Calculated properties

crystal, space group, system, method, remark, computed band-gap energy [eV]
Nb7Ru, I4/mmm, "(100) surface, 4.6 Å film", HSE06, -, 0.0
tetragonal YAgO, P4/nmm, -, HSE06, -, 0.0
Sc10SnSiSe8, P4/m, -, PBEsol, -, 0.0
InGaSSe, P3m1, "sheet, 4 layers", HISS, -, 2.1
monoclinic Sc2Bi2Sb2Te9, Cm, -, r2SCAN+rVV10, -, 0.7
cubic Pd2AuZn, Fm-3m, -, HSE03, -, 0.0
tetragonal Ca5Pd4Ag, P4/mmm, "(110) surface, 7.4 Å slab", r²SCAN, -, 0.0
tetragonal KAuC2, P4_2/mmc, -, r²SCAN, -, 2.2
CaO3, Aea2, "(010) surface, 9.1 Å film", BEEF-vdW, -, 2.8
cubic Mn12Si3Ge, Pm-3m, -, AM05, doubtful, 0.0
rhombohedral B4P2AsSb, R3m, "(11-20) surface, 6.7 Å slab", vdW-DF2, -, 0.6
trigonal FeCo3Ni8, P-31m, -, HSE06, doubtful: the cell isn't fully relaxed, 0.0
monoclinic ScTaO4 (scandium tantalate), P2_1, "(001) surface, 5.1 Å slab", PBEsol, -, 3.2
CaY3, P-6m2, -, HISS, -, 0.0
monoclinic InGa4As4Sb, Cm, "(010) surface, 6.2 Å slab", HSE06, -, 0.8
rhombohedral Pd5Ni, R32, "(10-10) surface, 4.0 Å slab", GAM, -, 0.0
monoclinic MgCu5, C2/m, "(110) surface, 10.0 Å slab", PBEsol, -, 0.0
rhombohedral InAlSb2, R3m, "(11-20) surface, 6.7 Å slab", r²SCAN, -, 0.4
monoclinic RbCl2F, Cm, -, LDA, -, 2.6
Zr3O, -, "(10-10)-oriented film, ~8 Å thick, outermost O replaced by S", HSE06, -, 0.0
MgBeSi2As2P2, C2, -, LDA, -, 1.1
orthorhombic Hf2Zr2SiC2, Cmcm, -, HSE06, -, 0.0
triclinic InClBr2, P1, "freestanding sheet, 1-layer", r2SCAN+rVV10, -, 3.8
TaPdZn2, P4/mmm, "(110) surface, 6.1 Å film", optB86b-vdW, -, 0.0